Within HSE06 hybrid DFT, stannite Cu2HgSnSe4 in I-42m, no. 121 is found to have a computed band gap of 0.31 eV. When it is measured, the band gap is 0.17 eV (stannite, 300 K, direct).
Within GAM, In2Al5As7 in R3m, no. 160 is found to have a volume of 25.8 Å³ per atom.
Within HSE06 hybrid DFT, wolframite-type ScTaO4 in P2/c, no. 13 (+1.5% biaxial strain in (010), no Poisson relaxation) is found to have a computed smallest direct gap of 5.635 eV, an energy relative to the unstrained cell of 7.482 meV/atom and a mean in-plane stress, positive in tension of 6.687 GPa.
AuCuZn in P3m1, no. 156 was studied in MACE-MPA-0 (machine-learned potential), where its elastic constant C44 equals 24.65 GPa, its Poisson's ratio (Hill average) equals 0.399, its longitudinal speed of sound in a polycrystal equals 3.586 km/s, its transverse speed of sound in a polycrystal equals 1.469 km/s and its elastic Debye temperature equals 201.3 K.
In3AlP3N in Pmm2, no. 25 was studied in DFT (PBEsol), where its volume equals 20.8 Å³ per atom.
ZrZnIn2 in P4/mmm, no. 123 was studied in OFR2, where its energy of formation equals -0.33 eV per atom.
SbN9 in R-3 (at 8 GPa) was studied in PET-OMat-S+D3(BJ) (machine-learned potential), where its lowest optical phonon at the zone centre (negative if imaginary) equals 55.10 cm⁻¹.
Within AM05, Al5P4Sb in I-4m2, no. 119 is found to have a computed band gap of 0.63 eV.